{"compound": "ordered Ga0.5Al0.5Sb", "space_group": "P-4m2", "method": "derived from G0W0@HSE06", "one-shot GW bandgap correction ΔEg on top of HSE06 [eV]": 0.27}
{"compound": "2H-GaP", "method": "derived from G0W0@HSE06", "one-shot GW bandgap correction ΔEg on top of HSE06 [eV]": 0.31}
{"compound": "InNb3O9", "space_group": "P2_1", "method": "derived from G0W0@HSE06", "one-shot GW bandgap correction ΔEg on top of HSE06 [eV]": 0.52}
{"compound": "PbGa4O7", "space_group": "Pmn21", "method": "derived from G0W0@HSE06", "one-shot GW bandgap correction ΔEg on top of HSE06 [eV]": 1.29}
{"compound": "ZnAlSbTe", "space_group": "Pmm2", "method": "derived from G0W0@HSE06", "one-shot GW bandgap correction ΔEg on top of HSE06 [eV]": 0.38}
{"compound": "RaMo2TeO9", "space_group": "P2_1", "method": "derived from G0W0@HSE06", "one-shot GW bandgap correction ΔEg on top of HSE06 [eV]": 1.03}
{"compound": "Ga4SnSb2Se", "space_group": "I-42m", "method": "derived from G0W0@HSE06", "one-shot GW bandgap correction ΔEg on top of HSE06 [eV]": 0.11}
{"compound": "Al(IO3)3", "space_group": "P63", "method": "derived from G0W0@HSE06", "one-shot GW bandgap correction ΔEg on top of HSE06 [eV]": 1.30}
{"compound": "Ba2ZnSe3", "space_group": "Pnma", "method": "derived from G0W0@HSE06", "one-shot GW bandgap correction ΔEg on top of HSE06 [eV]": 0.74}
{"compound": "beta-Ga2Se3", "method": "derived from G0W0@HSE06", "one-shot GW bandgap correction ΔEg on top of HSE06 [eV]": 0.54}
{"compound": "laurite (RuS2)", "method": "derived from G0W0@HSE06", "one-shot GW bandgap correction ΔEg on top of HSE06 [eV]": -0.34}
{"compound": "In2GeTe", "space_group": "I-42d", "method": "derived from G0W0@HSE06", "one-shot GW bandgap correction ΔEg on top of HSE06 [eV]": 0.08}
{"compound": "ordered MgTe0.5Se0.5", "space_group": "P-4m2", "method": "derived from G0W0@HSE06", "one-shot GW bandgap correction ΔEg on top of HSE06 [eV]": 1.02}
{"compound": "CaHgZn2S4", "space_group": "I-42m", "method": "derived from G0W0@HSE06", "one-shot GW bandgap correction ΔEg on top of HSE06 [eV]": 0.53}
{"compound": "PbPr2Si2S8", "space_group": "Cc", "method": "derived from G0W0@HSE06", "remark": "4f levels left out", "one-shot GW bandgap correction ΔEg on top of HSE06 [eV]": 0.72}
{"compound": "ordered In1.5Ga0.5O3", "space_group": "Ia-3", "method": "derived from G0W0@HSE06", "one-shot GW bandgap correction ΔEg on top of HSE06 [eV]": 0.80}
{"compound": "BaSi2-type BaGe2", "method": "derived from G0W0@HSE06", "one-shot GW bandgap correction ΔEg on top of HSE06 [eV]": 0.25}
{"compound": "BaGeSe3", "space_group": "Cmce", "method": "derived from G0W0@HSE06", "one-shot GW bandgap correction ΔEg on top of HSE06 [eV]": 0.62}
{"compound": "Zn4O3S", "space_group": "Pmn2_1", "method": "derived from G0W0@HSE06", "one-shot GW bandgap correction ΔEg on top of HSE06 [eV]": 0.79}
{"compound": "Ca4N2S", "space_group": "Cmcm", "method": "derived from G0W0@HSE06", "one-shot GW bandgap correction ΔEg on top of HSE06 [eV]": 0.43}
{"compound": "Zn2TeSe", "space_group": "R3m", "method": "derived from G0W0@HSE06", "one-shot GW bandgap correction ΔEg on top of HSE06 [eV]": 0.51}
{"compound": "Sc3GaO6", "space_group": "R-3", "method": "derived from G0W0@HSE06", "one-shot GW bandgap correction ΔEg on top of HSE06 [eV]": 1.32}
{"compound": "GaNb3O9", "space_group": "C2/c", "method": "derived from G0W0@HSE06", "one-shot GW bandgap correction ΔEg on top of HSE06 [eV]": 1.19}
{"compound": "ordered BeTe0.5Se0.5", "space_group": "P-4m2", "method": "derived from G0W0@HSE06", "one-shot GW bandgap correction ΔEg on top of HSE06 [eV]": 0.76}